compound  space group  case  theory  remark  result
MoSe$_{4}$Te$_{4}$W$_{3}$  P$\bar{6}$m2, no. 187  tantalum on the molybdenum site (TaMo), 1/4 substitution  r2SCAN+rVV10  -  energy of substitution -0.79 eV
Ag$_{4}$Cu$_{3}$  I4mm, no. 107  neutral missing copper atom (VCu) (site 2 of 3), 35-site supercell, μ_Ag at the Ag-rich limit  SevenNet-l3i5 (machine-learned potential)  -  ΔE$_{f}$ 0.54 eV
CaGePd  P2$_{1}$/c, no. 14  -  HSE  -  electronic density of states near the Fermi level (within about 0.4 eV) 0.314 states/eV per atom
Rh2ZnB  Cmcm  (110) surface, 5.6 Å film  r²SCAN  -  electronic density of states near the Fermi level (within about 0.2 eV) 0.465 states/eV per atom
Ca$_{2}$Cu$_{3}$Ge$_{4}$Zn  P$\bar{4}$m2, no. 115  neutral calcium self-interstitial (Ca$_{\mathrm{i}}$), 30-atom host supercell, chemical potentials taken from the elemental phases  HSE  doubtful: it includes the strain energy of another functional's geometry  ΔE$_{f}$ 3.04 eV
Pt2AuAg8  C2/m  (001) surface, 18.3 Å film  HSE  -  work function Φ 4.35 eV
Ge$_{4}$Ta$_{3}$Ti$_{3}$  C2, no. 5  silicon on the germanium site (SiGe) (site 2 of 3), 1/12 substitution  GGA-PBEsol  -  energy of substitution -0.48 eV
CNb$_{6}$P$_{2}$  C2/m, no. 12  neutral missing niobium atom (VNb) (15-fold site), 27-atom host supercell, chemical potentials taken from the elemental phases  PET-OMAD-S (machine-learned potential)  -  ΔE$_{f}$ 3.08 eV
CdHg$_{2}$SSe$_{2}$  Cmc2$_{1}$, no. 36  -  N12  -  cell volume per atom 27.9 Å3/atom
ZrTaSi  P4/nmm  -  GGA-PBEsol  without LO-TO splitting  highest optical phonon frequency at Γ 358 cm⁻¹
β-MoO$_{4}$Zn  -  tantalum on the molybdenum site (TaMo), 1/4 substitution  TASK  -  total spin magnetic moment of the cell 1 Bohr magnetons; largest single-site spin moment (m$_{max}$) 0.106 Bohr magnetons
Sr2Ag4ZnSn3  P-4m2  neutral Ag vacancy (site 3 of 3), 30-atom cell  vdW-DF3-opt2  -  electronic density of states near the Fermi level (within about 0.4 eV) 0.473 states/eV per atom
Ba6NiCu  P-31c  (10-10) surface, 13.2 Å film  SG4  -  electronic density of states near the Fermi level (within about 0.2 eV) 0.951 states/eV per atom
CuGaO$_{4}$Sn$_{2}$  C2/m, no. 12  sulfur on the oxygen site (SO) (next to 1 Ga and 3 Sn), 1/16 substitution  DSH  -  computed widest band gap in the vicinity of the Fermi level 1.982 eV; computed energy of the lowest unoccupied state relative to the highest occupied state 1.982 eV
GeSiTi$_{10}$  C2/m, no. 12  -  PET-OMAD-S (machine-learned potential)  -  cell volume per atom 15.7 Å3/atom
Mg2AgInSe4  I-42m  Ga substituting for In, 1 in 5  r2SCAN+D3(BJ)  doubtful: it includes the strain energy of another functional's geometry  energy of substitution -0.02 eV
Cu$_{4}$Si$_{3}$Sr$_{2}$Zn  C222, no. 21  germanium on the silicon site (GeSi) (4-fold site), 1/9 substitution  GGA-PBEsol  -  energy of substitution -0.09 eV
ClCs$_{2}$HO  P2$_{1}$/m, no. 11  -  revTPSS  doubtful  hole eff. mass (directional harmonic avg.) 4.427 mₑ
Ga$_{4}$Ir$_{2}$RuSr  R$\bar{3}$m, no. 166  barium on the strontium site (BaSr), 1/4 substitution  DFT-LDA  doubtful: it includes the strain energy of another functional's geometry  energy of substitution 0.42 eV
B$_{2}$Ir$_{3}$  Fdd2, no. 43  -  MACE-MPA-0 (machine-learned potential)  -  cell volume per atom 12.0 Å3/atom
NiSi$_{4}$Zr$_{4}$  C2/m, no. 12  neutral missing zirconium atom (VZr) (next to 3 Ni, 6 Si and 5 Zr), 27-atom supercell  HISS  doubtful: the average over energy may be far from the value at the Fermi level itself, and can even change the other way  electronic density of states near the Fermi level (within about 0.4 eV) 0.340 states/eV per atom
OSc$_{2}$Zr  P6$_{3}$/mmc, no. 194  (10$\bar{1}$0) slab, 13.6 Å thick film  r²SCAN  -  surface formation energy 1.72 J/m^2
Co$_{4}$GeLa$_{2}$N$_{2}$Si  Amm2, no. 38  -  r²SCAN  -  magnetic moment per atom 0.48 μ_B/atom
Ge$_{3}$Mo$_{2}$Si  Cm, no. 8  (0 1 0) slab, 9.8 Å thick film  HSE  doubtful: it includes the strain energy of another functional's geometry  surface formation energy 2.47 J/m^2